Computed values

At the r2SCAN level, Sr₃GeO₅ (I4/mcm) shows an average Bader volume per Sr atom of 16.4 Å³, an average Bader volume per Ge atom of 7.7 Å³ and an average Bader volume per O atom of 15.2 Å³.
At the r2SCAN level, intermetallic TiNi₉Sn₂ (P4/mmm) shows an average Bader volume per Ti atom of 8.9 Å³, an average Bader volume per Ni atom of 11.9 Å³ and an average Bader volume per Sn atom of 14.7 Å³.
At the r2SCAN level, chromium vanadium selenide (CrVSe₃) (P2₁/m) shows an average Bader volume per Cr atom of 10.6 Å³, an average Bader volume per V atom of 10.6 Å³ and an average Bader volume per Se atom of 26.7 Å³.
At the r2SCAN level, platinum boride (Pt₆B) (C2/c) shows an average Bader volume per Pt atom of 16.0 Å³ and an average Bader volume per B atom of 4.7 Å³.
At the r2SCAN+U level, zinc manganese oxide (Zn₂MnO₃) (Cc) shows an average Bader volume per Zn atom of 10.6 Å³, an average Bader volume per Mn atom of 11.8 Å³ and an average Bader volume per O atom of 13.6 Å³.
At the r2SCAN level, intermetallic TiPdZn₆ (P4/mmm) shows an average Bader volume per Ti atom of 11.1 Å³, an average Bader volume per Pd atom of 17.8 Å³ and an average Bader volume per Zn atom of 14.1 Å³.
According to r2SCAN, intermetallic Y₄FeGa₁₂ (Im3̄m) has an average Bader volume per Y atom of 15.4 Å³, an average Bader volume per Fe atom of 14.9 Å³ and an average Bader volume per Ga atom of 19.7 Å³.
At the r2SCAN level, intermetallic SrPdGa₁₁ (C2/m) shows an average Bader volume per Sr atom of 19.7 Å³, an average Bader volume per Pd atom of 19.0 Å³ and an average Bader volume per Ga atom of 18.7 Å³.
At the r2SCAN+rVV10 level, Pt₂La₆Se₃S (C2/m) shows an average Bader volume per La atom of 22.7 Å³, an average Bader volume per Pt atom of 34.3 Å³, an average Bader volume per Se atom of 33.2 Å³ and an average Bader volume per S atom of 29.2 Å³.
According to r2SCAN, intermetallic Mg₂Au₂In (P4/mbm) has an average Bader volume per Mg atom of 6.1 Å³, an average Bader volume per Au atom of 30.4 Å³ and an average Bader volume per In atom of 24.5 Å³.
At the r2SCAN level, intermetallic ScPt₂Ga (P6₃/mmc) shows an average Bader volume per Sc atom of 10.4 Å³, an average Bader volume per Pt atom of 22.3 Å³ and an average Bader volume per Ga atom of 13.2 Å³.
At the r2SCAN level, intermetallic Mg₁₄SnBi (Amm2) shows an average Bader volume per Mg atom of 19.9 Å³, an average Bader volume per Sn atom of 46.0 Å³ and an average Bader volume per Bi atom of 46.6 Å³.
At the r2SCAN+rVV10 level, BaCuPaSe4 (P21/m) shows an average Bader volume per Ba atom of 27.1 Å³, an average Bader volume per Cu atom of 13.2 Å³, an average Bader volume per Pa atom of 20.3 Å³ and an average Bader volume per Se atom of 29.7 Å³.
At the r2SCAN level, intermetallic YScIr₂ (Fm3̄m) shows an average Bader volume per Y atom of 12.9 Å³, an average Bader volume per Sc atom of 10.1 Å³ and an average Bader volume per Ir atom of 25.1 Å³.
At the r2SCAN level, intermetallic YNiGa₃Al (Cmcm) shows an average Bader volume per Y atom of 15.5 Å³, an average Bader volume per Ni atom of 16.7 Å³, an average Bader volume per Ga atom of 18.3 Å³ and an average Bader volume per Al atom of 13.4 Å³.
At the r2SCAN level, intermetallic FePd₁₄Al (P4/mmm) shows an average Bader volume per Fe atom of 10.6 Å³, an average Bader volume per Pd atom of 15.6 Å³ and an average Bader volume per Al atom of 6.6 Å³.
According to r2SCAN, LaAu5S4 (P-1) has an average Bader volume per La atom of 22.2 Å³, an average Bader volume per Au atom of 24.3 Å³ and an average Bader volume per S atom of 22.9 Å³.
According to r2SCAN, CsScF4 (Cmcm) has an average Bader volume per Cs atom of 35.6 Å³, an average Bader volume per Sc atom of 8.2 Å³ and an average Bader volume per F atom of 16.8 Å³.
At the r2SCAN+U level, calcium iron oxide (Ca₄Fe₉O₁₇) (P1) shows an average Bader volume per Ca atom of 11.7 Å³, an average Bader volume per Fe atom of 8.7 Å³ and an average Bader volume per O atom of 13.6 Å³.
At the r2SCAN level, intermetallic Sc₃Pt₂In₃ (P6̄2m) shows an average Bader volume per Sc atom of 11.2 Å³, an average Bader volume per Pt atom of 26.5 Å³ and an average Bader volume per In atom of 25.2 Å³.
At the r2SCAN level, intermetallic YMgNi (C2/m) shows an average Bader volume per Y atom of 18.0 Å³, an average Bader volume per Mg atom of 12.1 Å³ and an average Bader volume per Ni atom of 31.0 Å³.
According to r2SCAN, intermetallic Ba₂Pt₃CuZn₄ (P4̄m2) has an average Bader volume per Ba atom of 24.4 Å³, an average Bader volume per Pt atom of 26.8 Å³, an average Bader volume per Cu atom of 17.2 Å³ and an average Bader volume per Zn atom of 15.0 Å³.
At the r2SCAN level, intermetallic In₁₂GaBi₃ (P4/mmm) shows an average Bader volume per In atom of 26.3 Å³, an average Bader volume per Ga atom of 22.8 Å³ and an average Bader volume per Bi atom of 32.8 Å³.
At the r2SCAN level, lanthanum rhodium platinum boride (LaRh₂PtB) (P4/mmm) shows an average Bader volume per La atom of 18.1 Å³, an average Bader volume per Rh atom of 17.4 Å³, an average Bader volume per Pt atom of 19.6 Å³ and an average Bader volume per B atom of 6.9 Å³.